Crystal, Space group, Theory, Result
rhombohedral perovskite lanthanum gallate, -, r2SCAN meta-GGA, ΔEf -2.96 eV per atom
Y3Pd2Zn9, Immm, r2SCAN meta-GGA, cell volume per atom 17.4 Å³/atom
HfMoSi, Pnma, r2SCAN meta-GGA, cell volume per atom 16.4 Å³/atom
Mg1 S3 Sc2, P-3m1, r2SCAN meta-GGA, "r2SCAN resistivity of a square wire of width 8 nm at 300 K, including any spin-orbit correction 65.1 uOhm cm; r2SCAN Drude scattering time τ of electrons at 300 K, including any SOC correction 6.7 fs; electrical resistivity due to phonon scattering at 77 K in the Ziman approximation, using r2SCAN with any correction for spin-orbit interaction 10.20 uOhm cm; Drude plasma energy at the r2SCAN level, with any correction for the spin-orbit interaction 3.23 eV; temperature coefficient of the phonon-limited resistivity at 300 K 0.368 % per K; r2SCAN electrical resistivity anisotropy ratio (max/min, including any SOC correction) 11.93"